[DFT-PBEsol] ThGa2 (I41/amd), +0.8% biaxial strain in the (001) plane: strain energy per atom = 1.616 meV atom⁻¹, direction-averaged in-plane stress σ_ip (positive for tension) = 1.475 GPa
[MACE-MPA-0 (machine-learned potential)] cubic RhMn (Pm-3m), +2% biaxial strain in the (001) plane, other dimensions held: strain energy per atom = 14.04 meV atom⁻¹, direction-averaged in-plane stress σ_ip (positive for tension) = 7.560 GPa
[DFT-PBE] Mg2Cu5 (I4/mmm), +1.5% biaxial strain in the (001) plane (remark: doubtful): strain energy per atom = 1.275 meV atom⁻¹
[PBEsol+D3] B3 AlP, -1.6% uniaxial strain along [110]: strain energy per atom = 2.029 meV atom⁻¹, uniaxial normal stress (compression negative) = -1.999 GPa
[PBE+D3(BJ)] trigonal Ga2TeSe (P-3m1), +1% biaxial strain in the (0001) plane: strain energy per atom = 1.407 meV atom⁻¹, direction-averaged in-plane stress σ_ip (positive for tension) = 0.915 GPa
[DFT (LDA)] orthorhombic AlGaPAs (Pmm2), +1% biaxial strain in the (001) plane: strain energy per atom = 1.643 meV atom⁻¹, direction-averaged in-plane stress σ_ip (positive for tension) = 1.217 GPa
[Stillinger-Weber (force field)] trigonal Cd2STe (P3m1), +1.5% biaxial strain in the (0001) plane, other dimensions held: strain energy per atom = 4.588 meV atom⁻¹, direction-averaged in-plane stress σ_ip (positive for tension) = 1.659 GPa
[EAM (force field)] orthorhombic WTa (Cmme), -0.5% biaxial strain in the (100) plane: strain energy per atom = 0.957 meV atom⁻¹, direction-averaged in-plane stress σ_ip (positive for tension) = -1.819 GPa
[MACE-MPA-0 (machine-learned potential)] monoclinic Al6FeMo (C2/m), -2.4% biaxial strain in the (100) plane: strain energy per atom = 16.47 meV atom⁻¹, direction-averaged in-plane stress σ_ip (positive for tension) = -8.312 GPa
[DFT (LDA)] Ga3Al2Sb5 (R3m), +1.5% uniaxial strain along [1-100]: strain energy per atom = 1.741 meV atom⁻¹, uniaxial normal stress (compression negative) = 1.320 GPa
[CHGNet 0.3.0 (machine-learned potential)] tetragonal Ruddlesden-Popper Hf2Sr3O7, +2.4% uniaxial strain along [110]: strain energy per atom = 3.340 meV atom⁻¹, uniaxial normal stress (compression negative) = 3.083 GPa
[DFT-PBE] InGaAlN3 (Cm), +3% uniaxial strain along [100]: strain energy per atom = 7.498 meV atom⁻¹, uniaxial normal stress (compression negative) = 6.388 GPa
[PET-OMat-S (machine-learned potential)] Ba3HfTi2O9 (Pmm2), +2.4% biaxial strain in the (100) plane: strain energy per atom = 10.88 meV atom⁻¹, direction-averaged in-plane stress σ_ip (positive for tension) = 4.765 GPa
[Stillinger-Weber (force field)] tetragonal Zn3S2Te (I-4m2), -4.5% biaxial strain in the (001) plane, other dimensions held: strain energy per atom = 77.66 meV atom⁻¹, direction-averaged in-plane stress σ_ip (positive for tension) = -13.46 GPa
[MACE-MPA-0 (machine-learned potential)] monoclinic SnGe2SiO8 (Pm), -3% uniaxial strain along [010]: strain energy per atom = 10.17 meV atom⁻¹, uniaxial normal stress (compression negative) = -11.10 GPa
[DFT-PBEsol] monoclinic Ta2ScLuO8 (P2), -3% uniaxial strain along [001]: strain energy per atom = 7.238 meV atom⁻¹, uniaxial normal stress (compression negative) = -6.284 GPa
[GFN1-xTB (tight binding)] hcp Ir (P63/mmc), +3% biaxial strain in the (11-20) plane (remark: doubtful): strain energy per atom = -6.313 meV atom⁻¹, direction-averaged in-plane stress σ_ip (positive for tension) = 3.528 GPa
[PET-OMAD-S (machine-learned potential)] monoclinic Pb6S3SeTe2 (C2/m), -0.8% uniaxial strain along [100]: strain energy per atom = 0.188 meV atom⁻¹, uniaxial normal stress (compression negative) = -0.254 GPa
[Tersoff (force field)] monoclinic SiGe (Cc), -2% biaxial strain in the (010) plane: strain energy per atom = 10.54 meV atom⁻¹, direction-averaged in-plane stress σ_ip (positive for tension) = -4.063 GPa
[PET-OMat-S (machine-learned potential)] orthorhombic Sn2Mg3CdO8 (Imm2), +1.5% shear strain between [010] and [100]: strain energy per atom = 0.349 meV atom⁻¹, σ_shear = 0.575 GPa
[SevenNet-0 (machine-learned potential)] rhombohedral Ga2InScO6 (R3), +2% uniaxial strain along [1-100]: strain energy per atom = 2.551 meV atom⁻¹, uniaxial normal stress (compression negative) = 3.595 GPa
[DFT-PBEsol] rutile TiO2 (P42/mnm), -1% biaxial strain in the (001) plane: strain energy per atom = 2.435 meV atom⁻¹, direction-averaged in-plane stress σ_ip (positive for tension) = -3.811 GPa
[DFT-PBEsol] MoHfS4, two-dimensional structure, +1.5% biaxial strain in its plane: strain energy per atom = 5.659 meV atom⁻¹, mean in-plane stress (σ_xx + σ_yy)/2 (negative in compression) = 1.974 N/m
[rigid-ion Morse (force field)] rhombohedral TiSi3O8 (R-3m), -2.25% biaxial strain in the (11-20) plane, other dimensions held: strain energy per atom = -8.684 meV atom⁻¹, direction-averaged in-plane stress σ_ip (positive for tension) = 0.869 GPa
[rigid-ion Morse (force field)] trigonal Zn2MgO3 (P3m1), +2.25% biaxial strain in the (0001) plane: strain energy per atom = 4.978 meV atom⁻¹, direction-averaged in-plane stress σ_ip (positive for tension) = 2.571 GPa
[DFT-PBEsol] Pb3ZrTi2O9 (Pm), +3.6% biaxial strain in the (001) plane, other dimensions held: strain energy per atom = 24.30 meV atom⁻¹, direction-averaged in-plane stress σ_ip (positive for tension) = 7.789 GPa
[PET-MAD-S 1.6+D3(BJ) (machine-learned potential)] monoclinic GaIn4PSb4 (Cm), +2% biaxial strain in the (010) plane, other dimensions held: strain energy per atom = 8.584 meV atom⁻¹, direction-averaged in-plane stress σ_ip (positive for tension) = 2.128 GPa
[DFT-PBEsol] monoclinic HfMgK2O4 (C2/m), -2% uniaxial strain along [001]: strain energy per atom = 2.854 meV atom⁻¹, uniaxial normal stress (compression negative) = -3.307 GPa
[SevenNet-0+D3(BJ) (machine-learned potential)] monoclinic Sc2S3 (C2/m), +1% uniaxial strain along [010]: strain energy per atom = 0.600 meV atom⁻¹, uniaxial normal stress (compression negative) = 0.940 GPa
[GFN1-xTB (tight binding)] trigonal SnMo3S5Se3 (P3m1), -3% uniaxial strain along [11-20] (remark: doubtful: it relaxed to a cell whose proportions differ from the given one's by over 8%): strain energy per atom = 7.562 meV atom⁻¹, uniaxial normal stress (compression negative) = -4.731 GPa
[PET-OMat-S+D3(BJ) (machine-learned potential)] CdCl2-type NiCl2 (R-3m), -3% biaxial strain in the (0001) plane: strain energy per atom = 13.07 meV atom⁻¹, direction-averaged in-plane stress σ_ip (positive for tension) = -3.778 GPa
[DFT-PBEsol] rhombohedral AlGa2In2As5 (R3m), +1% biaxial strain in the (0001) plane: strain energy per atom = 1.940 meV atom⁻¹, direction-averaged in-plane stress σ_ip (positive for tension) = 1.280 GPa